Task: estimate the PET-OMat-S+D3(BJ) (machine-learned potential) result for C23H11F5O2S2 (P-1) (at 1 GPa).
Answer: lowest optical phonon at the zone centre (negative if imaginary) 40.15 cm⁻¹

Task: estimate the HSE06 result for NiPtPd4Au2 (I4/mmm).
Answer: volume 15.3 Å³/atom

Q: What does PBEsol give for CdI3 (C2)?
A: The hole mass (harmonic mean over directions) is 1.256 m_e and the median energy of the optical transitions is 4.592 eV.

Task: estimate the PET-MAD-S 1.6 (machine-learned potential) result for Nb4W2Si3Ge (Cm).
Answer: volume 15.4 Å³/atom